- Au2Ag8Zn in C2/m: r2SCAN+SOC DOS near E_F (about ±0.4 eV) 0.257 states/eV per atom
- Ba3AlGaGeSi in Cc: WC DOS near E_F (about ±0.4 eV) 0.496 states/eV per atom
- PdAu4InSn2 in Pm, As on the Sn site (AsSn) (next to 6 Au, 2 In and 2 Pd), on 1 of 8 sublattice sites: DFT-PBEsol DOS near E_F (about ±0.4 eV) 0.341 states/eV per atom
- enargite-type Cu3SbS4, Ta on the Sb site (TaSb), on 1 of 4 sublattice sites: DFT-PBEsol DOS near E_F (about ±0.4 eV) 0.252 states/eV per atom
- CaTi2O4 in Cmcm, Na substituting for Ti, 25% Na: rMS-RPBEl DOS near E_F (about ±0.4 eV) 0.058 states/eV per atom
- Mg6InAl in P4/mmm, Ag substituting for Mg (next to 2 Al, 2 In and 8 Mg), 4.17% Ag: DFT-PBEsol DOS near E_F (about ±0.4 eV) 0.404 states/eV per atom
- Fe2Pd9Bi in P4/mmm: DFT-r2SCAN DOS near E_F (about ±0.4 eV) 0.662 states/eV per atom, spin polarization near the Fermi level -40.48 %, maximum site-projected spin moment 3.650 μ_B
- Mg8AuAl2 in Immm: rev-vdW-DF2 DOS near E_F (about ±0.4 eV) 0.346 states/eV per atom
- PdZn5 in P-62m: DFT-r2SCAN DOS near E_F (about ±0.4 eV) 0.239 states/eV per atom
- Fe3PtPd3Ni5 in Pm, neutral Pt-on-Fe antisite defect (PtFe) (next to 6 Ni, 4 Pd and 2 Pt), 24 atoms per supercell: DFT-HSE06 DOS near E_F (about ±0.4 eV) 0.335 states/eV per atom, spin polarization near the Fermi level -30.83 %, net spin magnetic moment per cell 28.87 μ_B, maximum site-projected spin moment 3.666 μ_B
- Cu6InSi in Pmm2, neutral Si-on-Cu antisite (site 4 of 4), 32-atom cell: GAM DOS near E_F (about ±0.4 eV) 0.255 states/eV per atom
- NbCo2Cu in Fm-3m, Ag on the Cu site (AgCu), on 1 of 8 sublattice sites: HLE17 DOS near E_F (about ±0.4 eV) 0.617 states/eV per atom